Task: estimate the r²SCAN+rVV10 result for one He atom in non-crystalline Sc₂O₃ (at one cell's bottleneck, in a ring of 3 Sc and 3 O atoms, centred 1.82 Å from the nearest atom of the undisturbed glass, closest contact He to O 2.01 Å) (remark: a learned potential made the glass).
Answer: length of the diffusive jump over the energy barrier 3.1 Å, max net atomic shift over the hop (glass atoms only) 0.2 Å, single-jump E_a from the less stable side (coarser settings) 0.90 eV and activation energy for that single hop out of the deeper well (coarser computational settings) 1.08 eV

Task: estimate the r²SCAN+rVV10 result for one CO2 molecule in non-crystalline TiSi₂O₆ (at one cell's bottleneck, in a ring of 2 Ti, 4 Si and 6 O atoms, centred 2.3 Å from the nearest atom of the undisturbed glass, closest contact C to O 2.51 Å) (remark: a learned potential made the glass; bonds of the glass change; for the intact gas, which may also react with the glass).
Answer: length of the diffusive jump over the energy barrier 6.5 Å, max net atomic shift over the hop (glass atoms only) 0.5 Å, single-jump E_a from the less stable side (coarser settings) 1.08 eV and activation energy for that single hop out of the deeper well (coarser computational settings) 1.20 eV